Relaxed structures from a DFT study of a neutral N atom on Si's site in H-covered Si(001)-2×1, strained by −3.0% in its plane

They can include metastable forms, forms that only their symmetry keeps from distorting, and reference structures, such as a clean host or a free molecule. Many lattices were held, and may come from another functional. Learned potentials proposed many of the starting structures, and made any amorphous part.

A slab (48 H, 1 N and 223 Si atoms, net moment 1 μB), relaxed in r2SCAN+rVV10 with the first 64 atoms held:
272
Lattice="14.9135 0 0 0 14.9135 0 0 0 32.5" pbc="T T F"
H 1.111 1.864 6
H 2.618 1.864 6
H 4.839 1.864 6
H 6.346 1.864 6
H 8.568 1.864 6
H 10.074 1.864 6
H 12.296 1.864 6
H 13.803 1.864 6
H 1.111 5.593 6
H 2.618 5.593 6
H 4.839 5.593 6
H 6.346 5.593 6
H 8.568 5.593 6
H 10.074 5.593 6
H 12.296 5.593 6
H 13.803 5.593 6
H 1.111 9.321 6
H 2.618 9.321 6
H 4.839 9.321 6
H 6.346 9.321 6
H 8.568 9.321 6
H 10.074 9.321 6
H 12.296 9.321 6
H 13.803 9.321 6
H 1.111 13.049 6
H 2.618 13.049 6
H 4.839 13.049 6
H 6.346 13.049 6
H 8.568 13.049 6
H 10.074 13.049 6
H 12.296 13.049 6
H 13.803 13.049 6
Si 0 1.864 6.993
Si 3.728 1.864 6.993
Si 7.457 1.864 6.993
Si 11.185 1.864 6.993
Si 0 5.593 6.993
Si 3.728 5.593 6.993
Si 7.457 5.593 6.993
Si 11.185 5.593 6.993
Si 0 9.321 6.993
Si 3.728 9.321 6.993
Si 7.457 9.321 6.993
Si 11.185 9.321 6.993
Si 0 13.049 6.993
Si 3.728 13.049 6.993
Si 7.457 13.049 6.993
Si 11.185 13.049 6.993
Si 0 0 8.38
Si 3.728 0 8.38
Si 7.457 0 8.38
Si 11.185 0 8.38
Si 0 3.728 8.38
Si 3.728 3.728 8.38
Si 7.457 3.728 8.38
Si 11.185 3.728 8.38
Si 0 7.457 8.38
Si 3.728 7.457 8.38
Si 7.457 7.457 8.38
Si 11.185 7.457 8.38
Si 0 11.185 8.38
Si 3.728 11.185 8.38
Si 7.457 11.185 8.38
Si 11.185 11.185 8.38
Si 1.865 0 9.761
Si 5.592 0 9.768
Si 9.321 0 9.762
Si 13.048 0 9.768
Si 1.864 3.728 9.762
Si 5.592 3.728 9.77
Si 9.321 3.728 9.763
Si 13.049 3.727 9.769
Si 1.864 7.456 9.763
Si 5.591 7.457 9.769
Si 9.322 7.457 9.763
Si 13.049 7.456 9.77
Si 1.864 11.185 9.761
Si 5.592 11.185 9.769
Si 9.321 11.185 9.763
Si 13.049 11.187 9.77
Si 1.865 1.863 11.145
Si 9.32 1.863 11.146
Si 1.862 5.591 11.146
Si 9.319 5.592 11.148
Si 1.862 9.322 11.147
Si 9.319 9.321 11.148
Si 1.865 13.05 11.144
Si 9.32 13.05 11.146
Si 5.591 1.863 11.159
Si 13.048 1.863 11.159
Si 5.59 5.592 11.16
Si 13.048 5.591 11.158
Si 5.59 9.321 11.16
Si 13.048 9.322 11.158
Si 5.591 13.05 11.159
Si 13.049 13.052 11.16
Si 0.008 1.861 12.537
Si 3.719 1.862 12.541
Si 7.462 1.861 12.539
Si 11.177 1.863 12.541
Si 0.005 5.59 12.54
Si 3.718 5.591 12.541
Si 7.46 5.592 12.54
Si 11.177 5.591 12.54
Si 0.005 9.323 12.54
Si 3.718 9.321 12.541
Si 7.461 9.321 12.54
Si 11.177 9.321 12.54
Si 3.72 13.049 12.54
Si 0.009 13.052 12.537
Si 7.462 13.051 12.539
Si 11.177 13.051 12.541
Si 0.014 0 13.929
Si 7.465 -0.001 13.93
Si 11.171 0.001 13.931
Si 0.01 3.722 13.925
Si 3.712 3.726 13.928
Si 7.464 3.726 13.926
Si 11.172 3.726 13.928
Si 0.011 7.456 13.925
Si 3.709 7.456 13.928
Si 7.464 7.456 13.927
Si 11.174 7.456 13.926
Si 0.011 11.191 13.925
Si 3.712 11.186 13.928
Si 7.464 11.187 13.926
Si 11.171 11.187 13.927
Si 3.708 14.912 13.929
Si 1.862 0 15.35
Si 5.583 -0.001 15.29
Si 9.317 0 15.342
Si 13.051 -0.001 15.291
Si 1.86 3.723 15.34
Si 5.589 3.724 15.293
Si 9.317 3.724 15.335
Si 13.05 3.72 15.29
Si 1.859 7.457 15.343
Si 5.586 7.457 15.29
Si 9.32 7.455 15.334
Si 13.05 7.456 15.29
Si 1.86 11.191 15.339
Si 5.588 11.189 15.292
Si 9.317 11.189 15.335
Si 13.049 11.193 15.29
Si 1.862 1.865 16.749
Si 5.58 1.86 16.673
Si 9.315 1.864 16.74
Si 13.049 1.858 16.676
Si 1.857 5.587 16.734
Si 5.585 5.591 16.666
Si 9.319 5.589 16.728
Si 13.056 5.586 16.663
Si 1.858 9.327 16.734
Si 5.584 9.322 16.666
Si 9.319 9.322 16.726
Si 13.056 9.327 16.662
Si 1.861 13.048 16.749
Si 9.315 13.048 16.739
Si 5.58 13.053 16.673
Si 13.049 13.054 16.676
Si 3.76 1.869 18.109
Si 7.412 1.855 18.09
Si 11.215 1.853 18.093
Si 14.876 1.865 18.103
Si 3.753 5.587 18.086
Si 7.419 5.587 18.078
Si 11.223 5.58 18.072
Si 14.878 5.588 18.095
Si 3.753 9.329 18.086
Si 7.419 9.323 18.076
Si 11.223 9.332 18.07
Si 14.878 9.324 18.094
Si 3.759 13.047 18.108
Si 14.875 13.046 18.104
Si 7.412 13.055 18.09
Si 11.215 13.058 18.093
Si 11.26 7.455 19.432
Si 3.773 0.001 19.495
Si 11.216 -0.001 19.499
Si 14.857 -0.001 19.49
Si 3.781 3.741 19.498
Si 7.388 3.724 19.467
Si 11.241 3.721 19.469
Si 14.859 3.73 19.492
Si 3.756 7.458 19.458
Si 7.401 7.456 19.457
Si 14.869 7.456 19.477
Si 3.779 11.177 19.496
Si 7.385 11.186 19.465
Si 11.238 11.189 19.469
Si 14.858 11.179 19.493
Si 7.403 14.912 19.492
Si 9.31 3.687 20.733
Si 9.347 7.456 20.701
Si 9.306 11.219 20.734
Si 1.856 0 20.786
Si 1.862 3.732 20.785
Si 1.862 7.457 20.781
Si 1.861 11.182 20.785
Si 9.304 14.911 20.807
Si 5.57 7.458 20.92
Si 13.047 7.455 20.943
Si 5.592 0 20.975
Si 13.039 3.733 20.97
Si 5.607 3.752 20.987
Si 5.603 11.163 20.982
Si 13.035 11.175 20.972
Si 13.038 14.911 20.97
Si 9.342 5.577 22.025
Si 9.333 9.332 22.031
Si 1.856 1.866 22.141
Si 1.867 5.596 22.143
Si 1.866 9.318 22.142
Si 1.856 13.048 22.141
Si 9.304 1.874 22.156
Si 9.302 13.034 22.154
Si 5.59 1.877 22.387
Si 13.037 1.867 22.388
Si 5.614 5.648 22.394
Si 13.04 5.612 22.381
Si 5.608 9.269 22.39
Si 13.035 9.296 22.386
Si 5.588 13.036 22.386
Si 13.036 13.042 22.389
Si 11.04 5.592 23.608
Si 7.645 5.775 23.567
Si 7.631 9.135 23.571
Si 11.033 9.315 23.611
Si 0.087 1.867 23.656
Si 3.627 1.864 23.652
Si 7.537 1.929 23.676
Si 11.078 1.869 23.666
Si 0.091 5.598 23.655
Si 3.642 5.601 23.659
Si 0.089 9.316 23.655
Si 3.64 9.309 23.659
Si 0.087 13.046 23.656
Si 3.626 13.047 23.652
Si 7.536 12.982 23.674
Si 11.075 13.036 23.665
N 8.186 7.452 24.379
Si 10.122 7.448 24.662
Si 0.663 0 24.917
Si 3.055 -0.001 24.916
Si 0.667 3.732 24.916
Si 3.061 3.731 24.914
Si 10.496 3.753 24.909
Si 8.114 3.881 24.896
Si 0.663 7.457 24.925
Si 3.051 7.455 24.929
Si 8.107 11.03 24.897
Si 0.667 11.181 24.916
Si 3.06 11.18 24.914
Si 10.491 11.155 24.91
Si 8.106 14.911 24.917
Si 10.498 14.909 24.92
H 7.793 7.451 25.329
H 10.184 7.451 26.151
H 0.083 0 26.291
H 0.091 3.737 26.293
H 3.639 3.729 26.29
H 11.085 3.807 26.279
H 7.512 3.892 26.263
H 0.081 7.457 26.299
H 3.628 7.454 26.306
H 7.509 11.026 26.265
H 11.079 11.102 26.28
H 0.091 11.176 26.293
H 3.639 11.183 26.29
H 3.635 14.911 26.291
H 7.542 14.911 26.299
H 11.077 14.908 26.295

A slab (48 H, 1 N and 223 Si atoms, net moment 1 μB), relaxed in r2SCAN+rVV10 with the first 64 atoms held:
272
Lattice="14.9135 0 0 0 14.9135 0 0 0 32.5" pbc="T T F"
H 1.111 1.864 6
H 2.618 1.864 6
H 4.839 1.864 6
H 6.346 1.864 6
H 8.568 1.864 6
H 10.074 1.864 6
H 12.296 1.864 6
H 13.803 1.864 6
H 1.111 5.593 6
H 2.618 5.593 6
H 4.839 5.593 6
H 6.346 5.593 6
H 8.568 5.593 6
H 10.074 5.593 6
H 12.296 5.593 6
H 13.803 5.593 6
H 1.111 9.321 6
H 2.618 9.321 6
H 4.839 9.321 6
H 6.346 9.321 6
H 8.568 9.321 6
H 10.074 9.321 6
H 12.296 9.321 6
H 13.803 9.321 6
H 1.111 13.049 6
H 2.618 13.049 6
H 4.839 13.049 6
H 6.346 13.049 6
H 8.568 13.049 6
H 10.074 13.049 6
H 12.296 13.049 6
H 13.803 13.049 6
Si 0 1.864 6.993
Si 3.728 1.864 6.993
Si 7.457 1.864 6.993
Si 11.185 1.864 6.993
Si 0 5.593 6.993
Si 3.728 5.593 6.993
Si 7.457 5.593 6.993
Si 11.185 5.593 6.993
Si 0 9.321 6.993
Si 3.728 9.321 6.993
Si 7.457 9.321 6.993
Si 11.185 9.321 6.993
Si 0 13.049 6.993
Si 3.728 13.049 6.993
Si 7.457 13.049 6.993
Si 11.185 13.049 6.993
Si 0 0 8.38
Si 3.728 0 8.38
Si 7.457 0 8.38
Si 11.185 0 8.38
Si 0 3.728 8.38
Si 3.728 3.728 8.38
Si 7.457 3.728 8.38
Si 11.185 3.728 8.38
Si 0 7.457 8.38
Si 3.728 7.457 8.38
Si 7.457 7.457 8.38
Si 11.185 7.457 8.38
Si 0 11.185 8.38
Si 3.728 11.185 8.38
Si 7.457 11.185 8.38
Si 11.185 11.185 8.38
Si 1.865 0 9.772
Si 5.591 0 9.768
Si 9.321 0 9.762
Si 13.049 0 9.768
Si 1.864 3.729 9.764
Si 5.593 3.729 9.768
Si 9.321 3.728 9.761
Si 13.049 3.728 9.767
Si 1.864 7.456 9.766
Si 5.591 7.457 9.768
Si 9.322 7.457 9.762
Si 13.049 7.456 9.768
Si 1.864 11.184 9.764
Si 5.593 11.184 9.768
Si 9.321 11.185 9.761
Si 13.049 11.185 9.768
Si 9.321 1.865 11.145
Si 9.319 5.592 11.145
Si 9.319 9.321 11.145
Si 9.321 13.047 11.145
Si 1.866 1.872 11.156
Si 5.592 1.865 11.155
Si 13.051 1.865 11.157
Si 1.861 5.591 11.151
Si 5.591 5.594 11.157
Si 13.046 5.592 11.156
Si 1.862 9.322 11.151
Si 5.592 9.319 11.157
Si 13.047 9.32 11.156
Si 1.866 13.042 11.156
Si 5.591 13.048 11.155
Si 13.05 13.048 11.157
Si 0.002 1.874 12.546
Si 3.729 1.875 12.548
Si 7.462 1.865 12.535
Si 11.18 1.867 12.536
Si 0 5.592 12.541
Si 3.723 5.594 12.541
Si 7.462 5.594 12.538
Si 11.175 5.594 12.537
Si 0 9.319 12.542
Si 3.723 9.318 12.541
Si 7.462 9.317 12.538
Si 11.176 9.318 12.537
Si 0.002 13.038 12.546
Si 3.728 13.037 12.547
Si 7.461 13.047 12.535
Si 11.18 13.046 12.537
Si 0.01 -0.001 13.917
Si 3.717 -0.001 13.919
Si 7.467 -0.001 13.917
Si 11.173 0 13.917
Si 3.734 3.741 13.944
Si 7.464 3.729 13.924
Si 11.174 3.731 13.924
Si 14.908 3.739 13.943
Si 0.003 7.456 13.93
Si 3.719 7.456 13.931
Si 7.471 7.456 13.929
Si 11.169 7.456 13.927
Si 3.733 11.171 13.943
Si 7.464 11.182 13.923
Si 11.174 11.182 13.923
Si 14.907 11.173 13.943
Si 1.863 -0.001 15.325
Si 5.591 -0.001 15.281
Si 9.319 -0.001 15.323
Si 13.049 0 15.28
Si 1.864 3.732 15.329
Si 9.319 3.724 15.325
Si 5.613 3.753 15.323
Si 13.027 3.753 15.319
Si 1.861 7.456 15.332
Si 5.597 7.455 15.296
Si 9.319 7.456 15.341
Si 13.04 7.456 15.299
Si 1.863 11.18 15.329
Si 5.612 11.159 15.322
Si 9.318 11.188 15.324
Si 13.026 11.159 15.319
Si 1.862 1.864 16.717
Si 5.59 1.862 16.662
Si 9.317 1.86 16.718
Si 13.046 1.863 16.66
Si 1.861 5.593 16.725
Si 5.628 5.628 16.717
Si 9.319 5.58 16.725
Si 13.009 5.626 16.716
Si 1.86 9.319 16.725
Si 5.626 9.284 16.716
Si 9.318 9.332 16.725
Si 13.007 9.286 16.716
Si 1.862 13.048 16.718
Si 5.59 13.05 16.662
Si 13.046 13.049 16.659
Si 9.317 13.051 16.718
Si 3.754 1.863 18.075
Si 7.423 1.859 18.073
Si 11.212 1.86 18.07
Si 14.882 1.865 18.073
Si 3.758 5.595 18.08
Si 7.481 5.64 18.15
Si 11.156 5.642 18.15
Si 14.877 5.593 18.08
Si 3.757 9.317 18.08
Si 7.479 9.271 18.148
Si 14.876 9.318 18.08
Si 3.755 13.048 18.075
Si 14.881 13.047 18.073
Si 7.423 13.051 18.073
Si 11.213 13.052 18.07
Si 11.155 9.269 18.151
Si 11.229 3.725 19.449
Si 11.229 11.187 19.449
Si 3.769 -0.001 19.459
Si 11.227 -0.001 19.459
Si 14.869 -0.001 19.457
Si 3.771 3.727 19.46
Si 7.407 3.724 19.451
Si 14.868 3.726 19.461
Si 3.804 7.457 19.46
Si 14.829 7.455 19.458
Si 3.77 11.185 19.46
Si 7.406 11.185 19.451
Si 14.866 11.185 19.46
Si 7.408 14.912 19.463
Si 7.681 7.456 19.63
Si 10.954 7.455 19.634
Si 9.319 3.825 20.731
N 9.318 7.456 20.745
Si 9.318 11.085 20.731
Si 1.863 3.729 20.762
Si 1.86 7.456 20.763
Si 1.861 11.183 20.761
Si 1.862 14.912 20.759
Si 9.319 14.912 20.755
Si 13.051 -0.001 20.924
Si 5.589 3.729 20.927
Si 13.047 3.731 20.925
Si 5.675 7.455 20.904
Si 12.962 7.455 20.905
Si 5.588 11.18 20.928
Si 13.047 11.18 20.925
Si 5.585 14.911 20.93
Si 9.319 5.864 21.874
Si 9.317 9.046 21.873
Si 1.863 1.862 22.114
Si 9.318 1.916 22.092
Si 1.86 5.593 22.12
Si 1.859 9.319 22.12
Si 1.861 13.048 22.115
Si 9.317 12.994 22.092
Si 5.583 1.864 22.342
Si 13.052 1.864 22.337
Si 5.574 5.608 22.323
Si 13.06 5.608 22.324
Si 5.573 9.301 22.325
Si 13.06 9.303 22.323
Si 5.583 13.045 22.343
Si 13.051 13.047 22.338
Si 7.594 5.668 23.46
Si 11.042 5.666 23.462
Si 7.594 9.244 23.46
Si 11.041 9.242 23.459
Si 0.09 1.864 23.621
Si 3.632 1.862 23.627
Si 7.545 1.872 23.6
Si 11.091 1.872 23.599
Si 0.086 5.595 23.628
Si 3.635 5.595 23.628
Si 0.085 9.316 23.627
Si 3.634 9.314 23.629
Si 0.089 13.047 23.622
Si 3.631 13.046 23.626
Si 7.545 13.038 23.602
Si 11.091 13.037 23.599
Si 8.132 3.801 24.75
Si 10.505 3.799 24.75
Si 10.506 11.109 24.749
Si 8.123 7.456 24.837
Si 10.512 7.455 24.838
Si 8.133 11.11 24.751
Si 0.662 -0.001 24.884
Si 8.124 -0.001 24.861
Si 0.662 3.727 24.886
Si 3.057 3.728 24.887
Si 0.663 7.456 24.893
Si 3.055 7.454 24.895
Si 0.661 11.183 24.887
Si 3.055 11.181 24.888
Si 3.055 14.911 24.888
Si 10.512 14.911 24.86
H 7.528 3.935 26.109
H 11.108 3.933 26.11
H 7.532 10.974 26.111
H 11.109 10.972 26.108
H 7.494 7.457 26.189
H 11.142 7.457 26.19
H 7.544 14.911 26.235
H 11.094 14.912 26.233
H 0.08 0 26.258
H 0.083 3.725 26.261
H 3.634 3.73 26.263
H 0.082 7.455 26.267
H 3.635 7.455 26.269
H 0.082 11.184 26.262
H 3.632 11.181 26.263
H 3.631 14.91 26.264
